First-principles data

Co<sub>3</sub>InSn<sub>5</sub> (space group C2/m, #12); DFT-r2SCAN; nearest neighbours (Co–Sn): 2.48 Å; nearest neighbours (Co–In): 2.51 Å
Ni2Mn3W(PO4)6 (space group P1); r2SCAN+U; mean Bader basin volume (Ni): 10.5 Å³; mean Bader basin volume (Mn): 8.4 Å³; mean Bader basin volume (W): 8.6 Å³; mean Bader basin volume (P): 2.9 Å³; mean Bader basin volume (O): 15.1 Å³
K<sub>2</sub>MoI<sub>4</sub>Cl<sub>2</sub> (space group C2/m, #12); r2SCAN+U+rVV10; site moments (Mo): 1.53 μB
CaCuSn<sub>2</sub> (space group P2<sub>1</sub>/m, #11); DFT-r2SCAN; formation energy: -0.40 eV per atom